Computed values

A Pt interstitial in cubic Y2O3 (in the most stable geometry along its diffusion pathway) was studied in r2SCAN (remark: not checked against measurements), where its algebraically smallest eigenvalue of Pij, the elastic dipole tensor, in the 0 charge state (positive if the crystal expands) equals 15.2 eV, its intermediate eigenvalue of the elastic dipole tensor in charge state 0 (positive for lattice expansion) equals 20.6 eV and its largest principal value of the elastic dipole tensor in charge state 0 (positive for lattice expansion) equals 24.0 eV.

Within HSE06, Al-site Hf paired with Al-site Hf in θ-Al2O3 [C2/m] (lowest formation energy configuration for each q) (remark: the pair may not be bound; not checked against measurements) is found to have a lowest eigenvalue of the elastic dipole tensor in charge state +2, with the Fermi level at the VBM (positive for lattice expansion) of 23.7 eV, a P2 (principal elastic dipole components ordered P1 ≤ P2 ≤ P3, positive = expansive), q = +2, EF = E_VBM of 27.9 eV and a most positive principal value of the elastic dipole tensor for charge state +2, Fermi level pinned at the VBM (positive for an expansive defect) of 32.7 eV.

Within r2SCAN, Hf-site Lu paired with Hf-site Sn in m-HfO2 (lowest formation energy configuration for each q) (remark: not checked against measurements) is found to have a lowest eigenvalue of the elastic dipole tensor in charge state -1, with the Fermi level at the VBM (positive for lattice expansion) of 3.6 eV, a P2 (principal elastic dipole components ordered P1 ≤ P2 ≤ P3, positive = expansive), q = -1, EF = E_VBM of 6.2 eV and a most positive principal value of the elastic dipole tensor for charge state -1, Fermi level pinned at the VBM (positive for an expansive defect) of 13.0 eV.

Si-site Al paired with Si-site Al in beta-Si3N4 (lowest formation energy configuration for each q) was studied in DD-r2SCAN (remark: the pair may not be bound; not checked against measurements), where its lowest eigenvalue of the elastic dipole tensor in charge state -2, with the Fermi level at the VBM (positive for lattice expansion) equals 12.7 eV, its P2 (principal elastic dipole components ordered P1 ≤ P2 ≤ P3, positive = expansive), q = -2, EF = E_VBM equals 15.3 eV and its most positive principal value of the elastic dipole tensor for charge state -2, Fermi level pinned at the VBM (positive for an expansive defect) equals 20.2 eV.